First-principles data

| Crystal | Symmetry | experimental value | Method | Result |
|---|---|---|---|---|
| orthorhombic Bi<sub>2</sub>O<sub>3</sub> | Pmn2<sub>1</sub>, No. 31 | Bi2O3 (P21/c): formation enthalpy -137.1 kcal/mol (291 K) | r2SCAN | formation enthalpy -1.2 eV per atom |
| hexagonal Os<sub>3</sub>IrB<sub>4</sub> | P-6m2, No. 187 | - | r2SCAN | magnetic moment per atom 0.0 Bohr magnetons per atom |
| rhombohedral HfGeAs<sub>2</sub> | R-3m, No. 166 | - | r2SCAN+rVV10 | magnetic moment per atom 0.0 Bohr magnetons per atom |
| rhombohedral CoAl<sub>3</sub>O<sub>6</sub> | R3, No. 146 | - | r2SCAN | V/N 9 Å³/atom |